Relaxed structures from a DFT study of CHOH adsorbed on Ir(211) precovered with 1.6 acac per nm²

They can include metastable forms and reference structures, such as a clean host or a free molecule. Learned potentials proposed many of the starting structures, and made any amorphous part.

A slab (C16H23Ir120O7), relaxed in rev-vdW-DF2 with the first 60 atoms held:
166
Lattice="13.643 0 0 -2.7286 13.3674 0 0 0 27.5" pbc="T T F"
Ir 6.822 0 6
Ir -0.273 1.337 6
Ir 6.276 2.674 6
Ir -0.819 4.01 6
Ir 5.73 5.347 6
Ir -1.364 6.684 6
Ir 5.184 8.02 6
Ir -1.91 9.357 6
Ir 4.639 10.694 6
Ir -2.456 12.031 6
Ir 2.183 0.446 6.788
Ir 8.732 1.782 6.788
Ir 1.637 3.119 6.788
Ir 8.186 4.456 6.788
Ir 1.091 5.792 6.788
Ir 7.64 7.129 6.788
Ir 0.546 8.466 6.788
Ir 7.094 9.803 6.788
Ir 0 11.139 6.788
Ir 6.549 12.476 6.788
Ir 11.187 0.891 7.575
Ir 4.093 2.228 7.575
Ir 10.642 3.565 7.575
Ir 3.547 4.901 7.575
Ir 10.096 6.238 7.575
Ir 3.002 7.575 7.575
Ir 9.55 8.912 7.575
Ir 2.456 10.248 7.575
Ir 9.004 11.585 7.575
Ir 1.91 12.922 7.575
Ir 0 0 8.363
Ir 6.549 1.337 8.363
Ir -0.546 2.674 8.363
Ir 6.003 4.01 8.363
Ir -1.091 5.347 8.363
Ir 5.457 6.684 8.363
Ir -1.637 8.02 8.363
Ir 4.912 9.357 8.363
Ir -2.183 10.694 8.363
Ir 4.366 12.031 8.363
Ir 9.004 0.446 9.151
Ir 1.91 1.782 9.151
Ir 8.459 3.119 9.151
Ir 1.364 4.456 9.151
Ir 7.913 5.792 9.151
Ir 0.819 7.129 9.151
Ir 7.367 8.466 9.151
Ir 0.273 9.803 9.151
Ir 6.822 11.139 9.151
Ir -0.273 12.476 9.151
Ir 4.366 0.891 9.938
Ir 10.914 2.228 9.938
Ir 3.82 3.565 9.938
Ir 10.369 4.901 9.938
Ir 3.274 6.238 9.938
Ir 9.823 7.575 9.938
Ir 2.729 8.912 9.938
Ir 9.277 10.248 9.938
Ir 2.183 11.585 9.938
Ir 8.732 12.922 9.938
Ir 6.795 -0.001 10.714
Ir 13.333 1.327 10.719
Ir 6.248 2.671 10.721
Ir 12.799 4.01 10.714
Ir 5.701 5.34 10.715
Ir 12.246 6.677 10.716
Ir 5.153 8.015 10.714
Ir 11.706 9.357 10.717
Ir 4.613 10.69 10.711
Ir 11.16 12.026 10.716
Ir 7.607 7.123 11.449
Ir 2.149 0.44 11.46
Ir 8.708 1.778 11.46
Ir 1.605 3.105 11.462
Ir 8.16 4.455 11.461
Ir 1.068 5.796 11.459
Ir 0.509 8.459 11.457
Ir 7.064 9.801 11.459
Ir -0.021 11.139 11.454
Ir 6.528 12.475 11.451
Ir 4.119 2.195 12.306
Ir 10.653 3.568 12.28
Ir 3.556 4.899 12.255
Ir 10.1 6.241 12.325
Ir 3.017 7.607 12.304
Ir 9.552 8.905 12.267
Ir 2.454 10.251 12.264
Ir 9.01 11.588 12.3
Ir 1.916 12.922 12.297
Ir 11.19 0.886 12.351
Ir 13.64 0.003 13.133
Ir 6.564 1.334 13.135
Ir -0.544 2.668 13.086
Ir 6.011 4.008 13.13
Ir -1.076 5.353 13.112
Ir 5.453 6.683 13.121
Ir -1.636 8.012 13.115
Ir 4.923 9.359 13.128
Ir -2.166 10.695 13.12
Ir 4.359 12.031 13.1
Ir 8.995 0.441 13.777
Ir 1.899 1.784 13.791
Ir 8.434 3.109 13.75
Ir 1.318 4.445 13.762
Ir 7.89 5.812 13.784
Ir 0.829 7.143 13.798
Ir 7.322 8.442 13.761
Ir 0.234 9.782 13.765
Ir 6.76 11.157 13.765
Ir -0.333 12.489 13.769
Ir 9.191 10.221 14.538
Ir 2.097 11.563 14.534
Ir 4.305 0.883 14.559
Ir 10.822 2.201 14.65
Ir 3.706 3.591 14.55
Ir 10.3 4.9 14.579
Ir 3.176 6.163 14.555
Ir 9.722 7.574 14.572
Ir 2.654 8.906 14.582
Ir 8.668 12.881 14.565
H 5.87 5.436 15.735
O 12.449 2.738 15.993
C 4.029 5.005 16.064
H -1.5 10.036 16.295
H 5.079 11.456 16.278
O 9.822 2.675 16.406
O 10.175 8.258 16.421
O 3.139 9.645 16.397
C 10.049 9.617 16.407
C 2.991 11 16.39
C 12.383 3.875 16.542
C 11.189 4.696 16.516
O 5.285 5.274 16.518
O 4.256 0.555 16.632
C 9.887 4.005 16.572
H 0.386 5.191 16.65
C 8.676 10.158 16.587
C 1.606 11.511 16.59
O 8.616 12.569 16.634
H 11.157 11.437 16.803
H 4.072 12.839 16.788
H 3.373 4.853 16.939
H 7.954 9.388 16.889
C 11.273 10.348 16.893
H 0.913 10.724 16.915
C 4.202 11.751 16.874
H 7.8 4.264 17.003
H 11.257 5.662 17.026
C 8.432 11.46 17.212
C 1.335 12.81 17.202
H 0.706 3.568 17.335
C -0.041 4.367 17.255
C 8.773 4.584 17.401
H 8.819 5.681 17.419
H 11.46 10.077 17.949
H 4.388 11.486 17.931
H -0.291 4.779 18.244
H 8.859 4.201 18.433
H -0.323 12.546 18.506
H 6.902 11.02 18.626
C 7.898 11.494 18.611
C 0.739 12.842 18.577
H 3.519 0.487 18.994
H 7.81 12.528 18.965
H 1.232 12.12 19.244
H 8.537 10.906 19.287

A slab (C16H23Ir120O7), relaxed in rev-vdW-DF2 with the first 60 atoms held:
166
Lattice="13.643 0 0 -2.7286 13.3674 0 0 0 27.5" pbc="T T F"
Ir 6.822 0 6
Ir -0.273 1.337 6
Ir 6.276 2.674 6
Ir -0.819 4.01 6
Ir 5.73 5.347 6
Ir -1.364 6.684 6
Ir 5.184 8.02 6
Ir -1.91 9.357 6
Ir 4.639 10.694 6
Ir -2.456 12.031 6
Ir 2.183 0.446 6.788
Ir 8.732 1.782 6.788
Ir 1.637 3.119 6.788
Ir 8.186 4.456 6.788
Ir 1.091 5.792 6.788
Ir 7.64 7.129 6.788
Ir 0.546 8.466 6.788
Ir 7.094 9.803 6.788
Ir 0 11.139 6.788
Ir 6.549 12.476 6.788
Ir 11.187 0.891 7.575
Ir 4.093 2.228 7.575
Ir 10.642 3.565 7.575
Ir 3.547 4.901 7.575
Ir 10.096 6.238 7.575
Ir 3.002 7.575 7.575
Ir 9.55 8.912 7.575
Ir 2.456 10.248 7.575
Ir 9.004 11.585 7.575
Ir 1.91 12.922 7.575
Ir 0 0 8.363
Ir 6.549 1.337 8.363
Ir -0.546 2.674 8.363
Ir 6.003 4.01 8.363
Ir -1.091 5.347 8.363
Ir 5.457 6.684 8.363
Ir -1.637 8.02 8.363
Ir 4.912 9.357 8.363
Ir -2.183 10.694 8.363
Ir 4.366 12.031 8.363
Ir 9.004 0.446 9.151
Ir 1.91 1.782 9.151
Ir 8.459 3.119 9.151
Ir 1.364 4.456 9.151
Ir 7.913 5.792 9.151
Ir 0.819 7.129 9.151
Ir 7.367 8.466 9.151
Ir 0.273 9.803 9.151
Ir 6.822 11.139 9.151
Ir -0.273 12.476 9.151
Ir 4.366 0.891 9.938
Ir 10.914 2.228 9.938
Ir 3.82 3.565 9.938
Ir 10.369 4.901 9.938
Ir 3.274 6.238 9.938
Ir 9.823 7.575 9.938
Ir 2.729 8.912 9.938
Ir 9.277 10.248 9.938
Ir 2.183 11.585 9.938
Ir 8.732 12.922 9.938
Ir 13.339 1.335 10.721
Ir 6.246 2.668 10.714
Ir 12.797 4.003 10.723
Ir 5.702 5.343 10.713
Ir 12.252 6.676 10.713
Ir 5.156 8.014 10.713
Ir 11.708 9.358 10.711
Ir 4.616 10.692 10.708
Ir 11.155 12.023 10.718
Ir 4.072 13.365 10.717
Ir 7.614 7.12 11.445
Ir 2.146 0.441 11.465
Ir 8.701 1.771 11.491
Ir 1.613 3.108 11.459
Ir 8.158 4.445 11.453
Ir 1.061 5.793 11.461
Ir 0.522 8.46 11.454
Ir 7.071 9.8 11.455
Ir -0.036 11.131 11.464
Ir 6.527 12.484 11.48
Ir 11.181 0.895 12.292
Ir 4.115 2.201 12.306
Ir 10.646 3.579 12.343
Ir 3.554 4.902 12.261
Ir 10.098 6.23 12.293
Ir 3.017 7.612 12.304
Ir 9.558 8.91 12.265
Ir 2.452 10.25 12.276
Ir 9.018 11.577 12.323
Ir 1.912 12.918 12.268
Ir 13.634 0.006 13.118
Ir 6.539 1.339 13.12
Ir -0.525 2.672 13.137
Ir 5.993 4.011 13.126
Ir -1.075 5.353 13.122
Ir 5.462 6.693 13.129
Ir -1.621 8.027 13.092
Ir 4.921 9.368 13.117
Ir -2.179 10.692 13.147
Ir 4.377 12.022 13.086
Ir 8.983 0.434 13.833
Ir 1.916 1.772 13.796
Ir 8.402 3.153 13.77
Ir 1.32 4.449 13.767
Ir 7.87 5.78 13.765
Ir 0.814 7.136 13.788
Ir 7.318 8.459 13.75
Ir 0.251 9.79 13.776
Ir 6.827 11.122 13.775
Ir -0.325 12.478 13.767
Ir 9.766 7.588 14.513
Ir 2.145 11.584 14.532
Ir 4.292 0.871 14.593
Ir 10.838 2.225 14.585
Ir 3.706 3.593 14.56
Ir 10.33 4.926 14.575
Ir 3.18 6.169 14.555
Ir 2.659 8.9 14.565
Ir 9.196 10.203 14.59
Ir 8.7 12.908 14.55
H 5.902 5.384 15.721
O 8.415 0.496 15.929
C 4.049 5.008 16.061
C 3.238 11.755 16.324
H 3.995 12.549 16.31
H -0.574 6.672 16.358
O 4.463 0.261 16.514
O 5.312 5.261 16.509
C 10.578 7.623 16.477
H 11.418 8.323 16.533
O 3.312 9.345 16.51
O 9.212 9.587 16.514
C 1.864 12.268 16.547
O 8.649 13.28 16.512
C 11.398 1.26 16.554
H -0.113 1.512 16.596
C 10.148 2.028 16.608
H -0.935 4.937 16.567
C 10.961 6.209 16.563
C 9.252 8.217 16.551
C 8.832 1.404 16.701
O 10.108 5.214 16.657
H 7.134 7.919 16.767
C 3.753 10.489 16.838
H 3.393 4.872 16.939
C 12.413 5.95 16.868
H 5.832 10.742 17.101
H -0.165 11.81 17.061
C 12.649 1.834 17.169
H 12.62 2.929 17.2
H 10.226 2.974 17.154
H 8.128 6.482 17.175
C 8.072 7.576 17.228
H 0.985 10.478 17.38
C 0.85 11.567 17.409
H 7.629 2.952 17.487
C 7.885 1.908 17.746
C 4.948 10.531 17.736
H 6.96 1.319 17.757
H -1.083 6.063 17.959
H 12.747 1.443 18.197
H 5.1 9.563 18.227
H 8.068 7.885 18.289
H 4.88 11.345 18.471
H 0.95 11.921 18.45
H 8.359 1.932 18.739

A slab (C16H23Ir120O7), relaxed in rev-vdW-DF2 with the first 60 atoms held:
166
Lattice="13.643 0 0 -2.7286 13.3674 0 0 0 27.5" pbc="T T F"
Ir 6.822 0 6
Ir -0.273 1.337 6
Ir 6.276 2.674 6
Ir -0.819 4.01 6
Ir 5.73 5.347 6
Ir -1.364 6.684 6
Ir 5.184 8.02 6
Ir -1.91 9.357 6
Ir 4.639 10.694 6
Ir -2.456 12.031 6
Ir 2.183 0.446 6.788
Ir 8.732 1.782 6.788
Ir 1.637 3.119 6.788
Ir 8.186 4.456 6.788
Ir 1.091 5.792 6.788
Ir 7.64 7.129 6.788
Ir 0.546 8.466 6.788
Ir 7.094 9.803 6.788
Ir 0 11.139 6.788
Ir 6.549 12.476 6.788
Ir 11.187 0.891 7.575
Ir 4.093 2.228 7.575
Ir 10.642 3.565 7.575
Ir 3.547 4.901 7.575
Ir 10.096 6.238 7.575
Ir 3.002 7.575 7.575
Ir 9.55 8.912 7.575
Ir 2.456 10.248 7.575
Ir 9.004 11.585 7.575
Ir 1.91 12.922 7.575
Ir 0 0 8.363
Ir 6.549 1.337 8.363
Ir -0.546 2.674 8.363
Ir 6.003 4.01 8.363
Ir -1.091 5.347 8.363
Ir 5.457 6.684 8.363
Ir -1.637 8.02 8.363
Ir 4.912 9.357 8.363
Ir -2.183 10.694 8.363
Ir 4.366 12.031 8.363
Ir 9.004 0.446 9.151
Ir 1.91 1.782 9.151
Ir 8.459 3.119 9.151
Ir 1.364 4.456 9.151
Ir 7.913 5.792 9.151
Ir 0.819 7.129 9.151
Ir 7.367 8.466 9.151
Ir 0.273 9.803 9.151
Ir 6.822 11.139 9.151
Ir -0.273 12.476 9.151
Ir 4.366 0.891 9.938
Ir 10.914 2.228 9.938
Ir 3.82 3.565 9.938
Ir 10.369 4.901 9.938
Ir 3.274 6.238 9.938
Ir 9.823 7.575 9.938
Ir 2.729 8.912 9.938
Ir 9.277 10.248 9.938
Ir 2.183 11.585 9.938
Ir 8.732 12.922 9.938
Ir 6.8 0 10.715
Ir 13.342 1.334 10.714
Ir 6.243 2.669 10.717
Ir 12.793 4.004 10.719
Ir 5.701 5.344 10.715
Ir 12.252 6.679 10.715
Ir 5.154 8.013 10.713
Ir 11.705 9.355 10.718
Ir 4.613 10.69 10.708
Ir 11.151 12.018 10.72
Ir 8.155 4.451 11.449
Ir 2.148 0.438 11.462
Ir 8.699 1.782 11.468
Ir 1.618 3.11 11.456
Ir 1.057 5.793 11.463
Ir 7.611 7.127 11.456
Ir 0.519 8.46 11.453
Ir 7.069 9.799 11.459
Ir -0.032 11.131 11.457
Ir 6.533 12.473 11.455
Ir 11.197 0.895 12.276
Ir 4.118 2.2 12.304
Ir 10.645 3.568 12.33
Ir 3.555 4.901 12.262
Ir 10.1 6.236 12.265
Ir 3.009 7.612 12.305
Ir 9.556 8.914 12.302
Ir 2.453 10.251 12.278
Ir 1.914 12.918 12.263
Ir 9.011 11.582 12.352
Ir 13.632 -0.001 13.082
Ir 6.546 1.342 13.143
Ir -0.523 2.665 13.116
Ir 5.999 4.003 13.122
Ir -1.081 5.349 13.123
Ir 5.462 6.693 13.133
Ir -1.632 8.018 13.109
Ir 4.905 9.36 13.103
Ir 4.383 12.032 13.092
Ir -2.16 10.691 13.153
Ir 8.982 0.431 13.747
Ir 1.919 1.774 13.787
Ir 8.432 3.137 13.783
Ir 1.317 4.447 13.768
Ir 7.87 5.772 13.763
Ir 0.812 7.133 13.793
Ir 7.302 8.481 13.769
Ir 0.247 9.786 13.773
Ir 6.812 11.14 13.779
Ir -0.319 12.479 13.762
Ir 9.734 7.548 14.54
Ir 2.149 11.593 14.526
Ir 4.292 0.873 14.589
Ir 10.85 2.225 14.578
Ir 3.707 3.594 14.558
Ir 10.267 4.903 14.571
Ir 3.177 6.17 14.555
Ir 2.653 8.901 14.57
Ir 9.215 10.207 14.564
Ir 8.633 12.894 14.655
H 5.91 5.379 15.707
O 12.973 0.05 16.01
C 4.058 5.013 16.056
H -0.946 7.364 16.312
C 3.229 11.798 16.328
H 3.951 12.625 16.339
O 10.332 0.013 16.401
O 10.719 5.584 16.419
C 10.597 6.944 16.412
O 4.367 0.233 16.514
C 11.724 2.019 16.525
O 5.321 5.274 16.498
O 3.341 9.387 16.498
C 1.827 12.249 16.538
C 12.913 1.19 16.558
C 10.411 1.348 16.558
H 0.941 2.47 16.634
C 9.224 7.485 16.59
O 9.154 9.895 16.635
H 11.705 8.762 16.812
C 3.795 10.539 16.791
H 8.321 1.695 16.905
H 3.406 4.884 16.938
H 8.502 6.716 16.894
C 11.819 7.672 16.9
H 5.882 10.843 16.88
H 11.797 2.986 17.031
H -0.18 11.688 17.033
C 8.984 8.786 17.217
C 0.493 1.676 17.265
H 1.231 0.873 17.373
C 9.289 1.947 17.363
H 9.382 3.039 17.424
H 1.031 10.419 17.373
C 0.842 11.5 17.395
C 5.062 10.593 17.584
H 12.001 7.405 17.957
H 5.272 9.616 18.036
H 0.247 2.126 18.238
H 5.04 11.389 18.341
H 9.31 1.522 18.382
H 0.914 11.864 18.435
C 8.484 8.816 18.629
H 7.532 8.263 18.69
H 8.334 9.848 18.965
H 9.191 8.297 19.296

A slab (C16H23Ir120O7), relaxed in rev-vdW-DF2 with the first 60 atoms held:
166
Lattice="13.643 0 0 -2.7286 13.3674 0 0 0 27.5" pbc="T T F"
Ir 6.822 0 6
Ir -0.273 1.337 6
Ir 6.276 2.674 6
Ir -0.819 4.01 6
Ir 5.73 5.347 6
Ir -1.364 6.684 6
Ir 5.184 8.02 6
Ir -1.91 9.357 6
Ir 4.639 10.694 6
Ir -2.456 12.031 6
Ir 2.183 0.446 6.788
Ir 8.732 1.782 6.788
Ir 1.637 3.119 6.788
Ir 8.186 4.456 6.788
Ir 1.091 5.792 6.788
Ir 7.64 7.129 6.788
Ir 0.546 8.466 6.788
Ir 7.094 9.803 6.788
Ir 0 11.139 6.788
Ir 6.549 12.476 6.788
Ir 11.187 0.891 7.575
Ir 4.093 2.228 7.575
Ir 10.642 3.565 7.575
Ir 3.547 4.901 7.575
Ir 10.096 6.238 7.575
Ir 3.002 7.575 7.575
Ir 9.55 8.912 7.575
Ir 2.456 10.248 7.575
Ir 9.004 11.585 7.575
Ir 1.91 12.922 7.575
Ir 0 0 8.363
Ir 6.549 1.337 8.363
Ir -0.546 2.674 8.363
Ir 6.003 4.01 8.363
Ir -1.091 5.347 8.363
Ir 5.457 6.684 8.363
Ir -1.637 8.02 8.363
Ir 4.912 9.357 8.363
Ir -2.183 10.694 8.363
Ir 4.366 12.031 8.363
Ir 9.004 0.446 9.151
Ir 1.91 1.782 9.151
Ir 8.459 3.119 9.151
Ir 1.364 4.456 9.151
Ir 7.913 5.792 9.151
Ir 0.819 7.129 9.151
Ir 7.367 8.466 9.151
Ir 0.273 9.803 9.151
Ir 6.822 11.139 9.151
Ir -0.273 12.476 9.151
Ir 4.366 0.891 9.938
Ir 10.914 2.228 9.938
Ir 3.82 3.565 9.938
Ir 10.369 4.901 9.938
Ir 3.274 6.238 9.938
Ir 9.823 7.575 9.938
Ir 2.729 8.912 9.938
Ir 9.277 10.248 9.938
Ir 2.183 11.585 9.938
Ir 8.732 12.922 9.938
Ir 6.795 0 10.713
Ir 13.342 1.331 10.713
Ir 6.247 2.669 10.718
Ir 12.802 4.011 10.71
Ir 5.705 5.343 10.711
Ir 12.245 6.676 10.717
Ir 5.157 8.014 10.719
Ir 11.703 9.358 10.722
Ir 4.615 10.689 10.708
Ir 11.158 12.021 10.722
Ir 8.706 1.774 11.448
Ir 6.527 12.465 11.448
Ir 2.151 0.441 11.461
Ir 1.618 3.111 11.456
Ir 8.161 4.452 11.452
Ir 1.055 5.794 11.469
Ir 7.606 7.133 11.483
Ir 0.507 8.458 11.46
Ir 7.07 9.792 11.486
Ir -0.024 11.138 11.455
Ir 11.186 0.878 12.295
Ir 4.12 2.197 12.306
Ir 10.65 3.562 12.264
Ir 3.556 4.9 12.258
Ir 10.11 6.228 12.319
Ir 3.015 7.609 12.303
Ir 9.545 8.909 12.291
Ir 2.455 10.25 12.265
Ir 9.01 11.595 12.346
Ir 1.915 12.924 12.298
Ir -0.002 0.005 13.109
Ir 6.566 1.338 13.143
Ir -0.522 2.68 13.098
Ir 6.006 4.013 13.131
Ir 12.547 5.351 13.135
Ir 5.457 6.673 13.106
Ir 12.005 8.013 13.114
Ir 4.914 9.363 13.105
Ir -2.163 10.698 13.139
Ir 4.361 12.036 13.109
Ir 8.412 3.112 13.749
Ir 8.962 0.425 13.762
Ir 1.897 1.79 13.788
Ir 1.318 4.447 13.769
Ir 7.926 5.774 13.778
Ir 0.834 7.145 13.801
Ir 7.336 8.455 13.832
Ir 0.233 9.78 13.767
Ir 6.767 11.173 13.77
Ir -0.329 12.491 13.769
Ir 10.864 2.239 14.513
Ir 2.097 11.562 14.531
Ir 4.303 0.884 14.561
Ir 3.708 3.593 14.554
Ir 10.288 4.855 14.592
Ir 3.183 6.167 14.559
Ir 9.788 7.555 14.55
Ir 2.66 8.905 14.586
Ir 9.192 10.232 14.591
Ir 8.692 12.94 14.58
H 5.886 5.402 15.782
O 6.799 8.407 15.902
C 4.027 5 16.071
H 5.075 11.533 16.282
H 0.525 1.394 16.351
O 3.173 9.666 16.389
C 2.995 11.018 16.387
C 11.67 2.283 16.482
C 10.338 2.865 16.546
H 12.502 2.994 16.538
O 10.293 4.235 16.51
O 5.274 5.263 16.548
O 9.918 8.001 16.488
C 9.82 9.351 16.534
H -2.525 13.014 16.5
O 4.22 0.543 16.632
C 12.071 0.876 16.56
H -1.73 9.805 16.581
C 8.492 9.986 16.585
C 1.6 11.499 16.588
O 8.509 13.233 16.665
C -0.11 0.64 16.842
H 8.221 2.575 16.767
C 7.292 9.154 16.777
H 4.024 12.882 16.789
H 3.352 4.858 16.933
H 0.922 10.698 16.909
C 4.186 11.798 16.876
H 9.214 1.123 17.141
C 9.159 2.217 17.218
C 11.01 10.017 17.173
H 8.473 10.922 17.156
H 10.866 11.101 17.247
C 1.298 12.794 17.194
H 0.043 0.719 17.935
H 4.378 11.541 17.933
H 5.618 8.742 18.047
C 6.633 9.151 18.121
H 11.152 9.596 18.184
H 9.159 2.508 18.283
H 6.62 10.163 18.549
H -0.35 12.406 18.484
C 0.674 12.812 18.558
H 7.234 8.517 18.796
H 3.352 0.469 18.945
H 1.224 12.162 19.254
